Q: What does DFT (PBEsol) give for Sr2MnFeO6 (P4/mmm)?
A: The length of lattice vector a is 3.793 Å, the length of lattice vector c is 7.597 Å, the D_calc is 5.804 g/cm3, the mean NN distance is 2.052 Å, the distance from manganese to the closest atom in its first coordination shell is 1.897 Å and the longest Mn–neighbour distance in the first coordination sphere is 1.906 Å.

Task: estimate the DFT-LDA result for GeSi4C5 (R3m) (+3% biaxial strain in the (0001) plane, other dimensions held).
Answer: electron band mass 0.32 mₑ